Calculated properties

Q: What does r²SCAN give for Mn segregated at the Σ3 (111)[1-10] symmetric tilt grain boundary in fcc Ir (one solute atom per 0.77 nm²) (remark: not checked against measurements)?
A: The E_seg^FS (substitutional site in bulk Ir → most stable site on either fracture surface, negative = bound) is -0.31 eV.

Q: What does r²SCAN give for Cu at the coherent interface of Ir(111) with Ru(0001) (one solute atom per 0.77 nm², matched at 1:1 surface cells, rotated by 0°, Ru strained by 0.5% and 0.5%) (remark: not checked against measurements; an idealized interface, with no sites tried inside the Ru; the conductor would break within itself first)?
A: The free-surface segregation energy of a substitutional solute in iridium, segregated to the Ir fracture surface (negative if bound) is -0.34 eV.